According to PET-OMAD-S (machine-learned potential), a neutral Si vacancy (site 1 of 9) in GeSi9 [R3m] (30-atom cell, Si-rich) (remark: doubtful: this method may have relaxed the cell to another structure than the given one) has an E<sub>f</sub> of 3.20 eV.
At the SevenNet-0 (machine-learned potential) level, a neutral Ge vacancy (site 5 of 5) in Sn2Ge5Si [P3m1] (under -2.4% of biaxial strain in the (0001) plane, 32-atom cell, from the pure elements) shows an E<sub>f</sub> of 0.58 eV.
At the GGA-PBE level, a neutral silicon vacancy (V<sub>Si</sub>) (next to 1 Ge and 3 Si) in ordered Ge<sub>0.25</sub>Si<sub>0.75</sub> [P3m1, trigonal] (Si-rich limit, 72-atom supercell) (remark: doubtful: it includes the strain energy of another functional's geometry) shows an E<sub>f</sub> of 2.87 eV.
At the revTPSS level, a neutral Ti interstitial in TiAs [P63/mmc] (32-atom cell, Ti-rich) (remark: doubtful: it includes the strain energy of another functional's geometry) shows an E<sub>f</sub> of 1.54 eV.